When the (11-20) surface of trigonal CaMg₂AsSb in P3m1, #156 (11.2-Å-thick slab) is calculated with r²SCAN, the surface energy is 0.77 J/m2.
We ran r²SCAN on the (010) surface of Bi3TeSe3 in P21/m (10.1 Å film) and found that its density of states within about 0.2 eV of the Fermi level is 0.278 states/eV per atom.
We ran HSEsol on the (100) surface of Sc5Co in C2/m (10.1 Å film) (remark: doubtful: it includes the strain energy of another functional's geometry) and found that its surface energy is 1.23 J/m2.
We ran r²SCAN on the neutral point defect Va_Al in orthorhombic ordered Ga₀.₇₅Al₀.₂₅P₀.₅Sb₀.₅ in Amm2, #38 (32-atom host supercell) and found that its mean outward shift of the defect site's first shell of neighbours is -0.243 Å and its largest shift of a host atom is 0.481 Å.
We ran SevenNet-0 (machine-learned potential) on the (010) surface of orthorhombic Cs₂AgCuO₄ in Amm2, #38 (13.0-Å-thick slab) and found that its surface energy is 0.17 J/m2.
We ran HSE06 on the (100) surface of tetragonal Cs₂NbCl₄I₂ in I4/mmm, #139 (3.9-Å-thick slab) and found that its work function is 4.40 eV.
When tetragonal Sc₄TiAs₅ in I4/m, #87 is calculated with GGA-PBEsol (remark: without LO-TO splitting), the top optical phonon is 274 cm-1.
When the point defect Ag_Cu (4-fold site) in orthorhombic Y₂Cu₃GaGe₄ in C222, #21 (on 1 of 9 sublattice sites) is calculated with r2SCAN+SOC, the density of states within about 0.4 eV of the Fermi level is 0.206 states/eV per atom.
When an isolated sheet of monoclinic In₃Ga₃SSe₅ in Cm, #8 (2-layer) is calculated with HSE06+D3, the mean distance to the nearest neighbour is 2.487 Å, the height between the outermost atoms is 13.90 Å and the mean spacing of the layers is 8.479 Å.
When the point defect F_O (4-fold site) in triclinic Na₄MoN₂O₂ in P-1, #2 (on 1 of 8 sublattice sites) is calculated with r²SCAN (remark: doubtful: differences from other cells or methods may come from unequal k-meshes, smearings or other settings), the largest spin moment on one atom is 0.310 μB.
When a neutral H interstitial in GaBP2 in P-4m2 (32-atom cell) is calculated with r²SCAN, the net spin moment of the cell is 1 μB and the largest spin moment on one atom is 0.292 μB.
We ran GGA-PBEsol on the (010) surface of monoclinic AuAgSn₂ in P2₁/m, #11 (6.5-Å-thick slab) and found that its mean distance to the nearest neighbour is 2.820 Å, its distance between the film's outermost nuclei is 4.716 Å and its shortest distance between two atoms is 2.738 Å.
When the point defect Hg_B (site 1 of 4) in trigonal ordered Ga₀.₇₅Al₀.₂₅BN₂ in P3m1, #156 (Hg doping level: 25%) is calculated with r²SCAN, the lattice constant a is 2.945 Å, the lattice constant c is 20.51 Å, the mean distance from the doped site to its 4 nearest neighbours is 2.283 Å and the change in volume per atom is 13.35 %.
We ran GGA-PBEsol on the (10-10) surface of hexagonal Hf₂Mn₃Ge in P6₃/mmc, #194 (8.5-Å-thick slab) and found that its density of states within about 0.2 eV of the Fermi level is 1.158 states/eV per atom, its spin polarisation near the Fermi level is 18.10 % and its largest spin moment on one atom is 3.168 μB.
We ran vdW-DF-cx on rhombohedral TiVO₃ in R-3, #148 and found that its largest spin moment on one atom is 1.936 μB.
When the point defect Se_Sn in tetragonal Cu₂HgSnS₄ in I-42m, #121 (on 1 of 5 sublattice sites) is calculated with r²SCAN, the lattice constant a is 5.555 Å, the lattice constant c is 11.04 Å, the mean distance from the doped site to its 4 nearest neighbours is 2.503 Å and the change in volume per atom is -0.226 %.